{"formula": "ordered In0.75Ga0.25As", "sg": "Pm-3m, #221", "xc": "MACE-MPA-0 (machine-learned potential)", "enthalpy of formation [eV per atom]": 0.0}
{"formula": "Mn2Fe2Pt4Ni5", "sg": "Cm", "xc": "PET-OMat-S (machine-learned potential)", "enthalpy of formation [eV per atom]": -0.2}
{"formula": "La2Y2Al3Ga", "sg": "P-4m2, #115", "xc": "PET-OMAD-S (machine-learned potential)", "enthalpy of formation [eV per atom]": -0.4}
{"formula": "CaPt2AlGe", "sg": "P4/nmm, #129", "xc": "LDA", "remark": "doubtful: it includes the strain energy of another functional's geometry", "enthalpy of formation [eV per atom]": -0.9}
{"formula": "ZrSnSe4", "sg": "P21/m, #11", "xc": "PET-OMAD-S+D3(BJ) (machine-learned potential)", "enthalpy of formation [eV per atom]": -0.8}
{"formula": "Ni2GeSi", "sg": "P21/m", "xc": "LDA", "remark": "doubtful: it includes the strain energy of another functional's geometry", "enthalpy of formation [eV per atom]": -0.4}
{"formula": "Hf2TaSn2Se10", "sg": "C2/m, #12", "xc": "MACE-MPA-0 (machine-learned potential)", "remark": "doubtful: it includes the strain energy of another functional's geometry", "enthalpy of formation [eV per atom]": -0.8}
{"formula": "ZrCr2Al4", "sg": "I4/mmm, #139", "xc": "PBEsol", "enthalpy of formation [eV per atom]": -0.3}
{"formula": "Mg4PdPtH8", "sg": "Cmmm, #65", "xc": "PBEsol", "remark": "doubtful: it relaxed to a cell whose proportions differ from the given one's by over 8%", "enthalpy of formation [eV per atom]": -0.3}
{"formula": "Ba2Y2Bi2S", "sg": "I4/mmm, #139", "xc": "HSE06", "remark": "doubtful: it includes the strain energy of another functional's geometry", "enthalpy of formation [eV per atom]": -1.3}
{"formula": "TaMoS4", "sg": "Pc, #7", "xc": "rVV10", "enthalpy of formation [eV per atom]": -1.1}
{"formula": "CsRbLi2SiO4", "sg": "P-1, #2", "xc": "r2SCAN", "enthalpy of formation [eV per atom]": -2.4}
{"formula": "CaPt2AlSi", "sg": "P4/nmm, #129", "xc": "r2SCAN+SOC", "remark": "doubtful: it includes the strain energy of another functional's geometry", "enthalpy of formation [eV per atom]": -1.1}
{"formula": "C14N2H6SeS", "sg": "P1", "xc": "r2SCAN+rVV10", "remark": "doubtful: it includes the strain energy of another functional's geometry", "enthalpy of formation [eV per atom]": 0.1}
{"formula": "MgNiO3", "sg": "Pnma, #62", "xc": "AM05", "remark": "doubtful: it includes the strain energy of another functional's geometry", "enthalpy of formation [eV per atom]": -1.5}
{"formula": "YNi4ZnSn2", "sg": "R-3m, #166", "xc": "LDA", "remark": "doubtful: it includes the strain energy of another functional's geometry", "enthalpy of formation [eV per atom]": -0.3}
{"formula": "Cr8BC3", "sg": "P422", "xc": "SevenNet-l3i5 (machine-learned potential)", "enthalpy of formation [eV per atom]": -0.2}
{"formula": "SrPt2Zn4", "sg": "P42/mnm, #136", "xc": "r2SCAN", "enthalpy of formation [eV per atom]": -0.6}
{"formula": "Ti3Se2", "sg": "I4/mmm, #139", "xc": "rVV10", "enthalpy of formation [eV per atom]": -0.9}
{"formula": "ZrTi2Te6", "sg": "P-31m, #162", "xc": "rev-vdW-DF2", "enthalpy of formation [eV per atom]": -0.8}
{"formula": "GdY3Sc4O12", "sg": "Pm, #6", "xc": "SevenNet-l3i5+D3(BJ) (machine-learned potential)", "enthalpy of formation [eV per atom]": -3.6}
{"formula": "ScMoO2", "sg": "R-3m", "xc": "LDA", "remark": "doubtful: it includes the strain energy of another functional's geometry", "enthalpy of formation [eV per atom]": -2.4}
{"formula": "TaNb2", "sg": "I4/mmm", "xc": "LDA", "remark": "doubtful: it includes the strain energy of another functional's geometry", "enthalpy of formation [eV per atom]": 0.0}
{"formula": "BeGeN2", "sg": "Pna21, #33", "xc": "r2SCAN", "enthalpy of formation [eV per atom]": -0.8}